Calculated properties

crystal; symmetry; case; functional; remark; ¹⁴N NQCC [MHz]; η_EFG
wurtzite aluminum nitride; No. 186; iridium substituting for aluminum, charge +1, spin 1/2, about C1 symmetry, nucleus: N with 3 Al at 1.87 to 1.92 Å and 1 Ir at 1.97 Å, 1.97 Å from the atom with the most spin; HSE06; the sign means little, as η is near 1; 1.70; 0.95